Computed values

We ran HSE06 on a (100) film of BaPtAuBi2 (about 10 Å thick (on the ordered crystal's own axes), with P for the outermost Bi) and found that its electronic DOS in a window of about ±0.2 eV centered on the Fermi energy is 0.346 states/eV per atom.
We ran r2SCAN+SOC on a W-on-Nb substitution (site 2 of 2) in Ti₅Nb₃CN₇ [Cm] (sublattice concentration 1/6) (remark: doubtful: it includes the strain energy of another functional's geometry) and found that its substitution energy E_sub is 2.0 eV.
When the (0 1 0) surface plane of Nb₂Te₃ [P2₁/m] (3.6 Å thick film) is calculated with optPBE-vdW, the VBM depth below vacuum is 4.7 eV.
When the neutral O interstitial in LaCo₂SiP [I4mm] (25-atom host supercell) is calculated with r²SCAN, the max. displacement of host atoms is 0.264 Å.
When a neutral P vacancy (site 2 of 3) in Ga7P3As2Sb2 [Cm] (42-atom cell, from the pure elements) is calculated with PBEsol (remark: doubtful: it relaxed to a cell whose proportions differ from the given one's by over 8%), the E_f is 1.9 eV.
When Sc3Rh2Pt [P4/mmm] is calculated with AM05 (remark: doubtful), the electronic DOS in a window of about ±0.2 eV centered on the Fermi energy is 0.470 states/eV per atom.
We ran PET-MAD-S 1.6+D3(BJ) (machine-learned potential) on KSnFBr₂ [P2₁/m] and found that its modulus of rigidity (Hill average) is 9.43 GPa, its E_Hill is 24.09 GPa and its Poisson's ratio (Hill) is 0.278.
We ran r²SCAN on a neutral Al vacancy (site 2 of 5) in Sc2InAl5N8 [Pm] (32-atom cell) and found that its calculated largest energy gap near the Fermi level is 1.131 eV and its calculated HOMO-LUMO gap is 0.673 eV.
We ran r²SCAN on Ti₂Co₃Ge [P6₃/mmc] and found that its volume per atom is 12 A^3/atom.
When a neutral H vacancy (2-fold site) in Rb2CrH5 [P4/mmm] (32-atom cell) is calculated with HSE06 (remark: not the ground state), the calculated largest energy gap near the Fermi level is 1.360 eV, the calculated HOMO-LUMO gap is 1.360 eV, the net spin magnetic moment per cell is 13 μB and the largest atomic spin magnetic moment is 2.623 μB.
When CsCuO [I4/mmm] is calculated with MACE-MPA-0 (machine-learned potential), the formation energy from the elements is -1.0 eV per atom.
We ran r²SCAN on the neutral Sn vacancy (next to 3 Si and 1 Sn) in ordered Si₀.₅Sn₀.₅ [P2/m] (Sn-rich environment, 24 atoms per supercell) and found that its E_f is 1.1 eV.
When a (110) film of Ba3Ga2 (about 12 Å thick, with Sr for the outermost Ba) is calculated with HSE06, the work function φ is 2.4 eV.
When the (010) surface of LaY5Bi6 [C2/m] (20.0 Å film) is calculated with r2SCAN+SOC (remark: doubtful: it includes the strain energy of another functional's geometry), the γ_surf is 1.0 J m⁻².
We ran WC on a Sc-on-Te substitution in alpha-TeO₂ [P4₁2₁2] (sublattice concentration 1/16) (remark: doubtful: the moment doesn't fit the electron count, so bands are partly filled on this k-mesh) and found that its net spin magnetic moment per cell is 0.779 μB and its largest atomic spin magnetic moment is 0.044 μB.
When Y substituting for La in LaZnAl [P4/nmm] (25% Y) is calculated with v2-sregTM, the electronic DOS in a window of about ±0.4 eV centered on the Fermi energy is 0.813 states/eV per atom.
When Al substituting for Ge (site 2 of 7) in SnGe6 [Imm2] (1 in 24) is calculated with PBEsol (remark: doubtful: it relaxed to a cell whose proportions differ from the given one's by over 8%), the substitution energy E_sub is 0.2 eV.
We ran r2SCAN+D3(BJ)-ATM on the (10-10) surface of MgY4Zn2Al [R-3m] (7.3 Å film) and found that its γ_surf is 1.4 J m⁻².
When an In-on-Ti substitution in TiSi₅C₆ [R3] (sublattice concentration 1/4) is calculated with r2SCAN+rVV10, the net spin magnetic moment per cell is 1 μB and the largest atomic spin magnetic moment is 0.254 μB.
We ran LDA on the (1 0 0) surface plane of Zr₂TiN [Immm] (4.9 Å thick film) and found that its work function φ is 3.2 eV.
When the (1 0 1) surface plane of HfTa₄Nb₅ [P4/mmm] (6.4 Å thick film) is calculated with PET-OMAD-S (machine-learned potential), the γ_surf is 2.4 J m⁻².
When a neutral Kr interstitial in CsCdTlCl6 [P312] (27-atom cell, from the pure elements) is calculated with AM05 (remark: doubtful: it includes the strain energy of another functional's geometry), the E_f is 0.6 eV.
We ran PBEsol on a neutral Mo-on-Hf antisite in HfTiMoCu [P4mm] (32-atom host supercell) and found that its electronic DOS in a window of about ±0.4 eV centered on the Fermi energy is 0.902 states/eV per atom.
We ran r²SCAN on a neutral Cu-on-Ga antisite (next to 6 Cu) in Hf₂NiCu₃Ga₂ [P3m1] (pure-element reservoirs, 32-atom supercell) and found that its E_f is 1.0 eV.
When the neutral Y vacancy in a sheet of YI₃ (I-rich environment, 32 atoms per supercell) is calculated with PBEsol, the E_f is 0.5 eV.
When Nb10Si7 [P-31m] is calculated with HSE06, the electronic DOS in a window of about ±0.4 eV centered on the Fermi energy is 0.392 states/eV per atom.
We ran r²SCAN on ordered Ba₁.₅Sr₀.₅CaMg [Immm] and found that its electronic DOS in a window of about ±0.4 eV centered on the Fermi energy is 1.122 states/eV per atom and its energy of mixing ΔE_mix (reference states: Ba₃Sr₃Mg₂ and Ba₃Ca₃Mg₂, both in space group Immm) is -0.685 meV atom⁻¹.
We ran PBEsol+DMFT on A15 Nb₃Ir and found that its largest lasting magnetic moment of any d shell in the paramagnetic regime is 0.044 μB and its largest instantaneous d-shell magnetic moment is 1.719 μB.
When the (11-20) surface of La2RuSi [R3m] (10.4 Å film) is calculated with MVS, the work function φ is 2.9 eV.
We ran HSE06 on Hf substituting for V (site 1 of 2) in monoclinic InVO4 [C2/m] (1 in 4) and found that its a is 9.951 Å, its unit-cell parameter b is 10.00 Å, its c-axis length is 7.063 Å, its average bond length at the dopant site (4 nearest neighbors) is 2.002 Å and its relative change in volume per atom is 2.086 %.
We ran MS0 on ordered Cs₀.₅Rb₁.₅Te₀.₅S₀.₅Se₂ [Cm] and found that its energy of mixing ΔE_mix (reference states: Rb₄TeSSe₄ and Cs₄TeSSe₄, both in space group Cm) is -0.823 meV atom⁻¹.
When RbCaVCl₆ [P312] is calculated with PBEsol, the volume per atom is 30 A^3/atom.